Computed values

[r²SCAN] amorphous InGaZnO4 generated with a cooling rate of 270 K/ps, In atom (bonded to 5 O at 2.05 to 2.20 Å), quenched sample no. 7, free of defects (remark: such values missed their lab check, which had only other elements; a learned potential made the glass; the sign means little, as η is near 1): C_Q(¹¹⁵In) = 186 MHz, quadrupolar asymmetry parameter η_Q = 0.95